* Fr₂NaGaCl₃F₃ (Fmm2): r2SCAN+D3(BJ)-ATM (remark: doubtful: the cell and its end members may not have kept one structure) formation energy referenced to the Fm3̄m phases of Fr₂NaGaF₆ and Fr₂NaGaCl₆ 60.49 meV atom⁻¹